Compound & Space group & Method & Remark & Volume per atom [Å³/atom] \\
\hline
Co$_{2}$Rh$_{7}$ & P-31m & PBEsol & not the ground state & 12.9 \\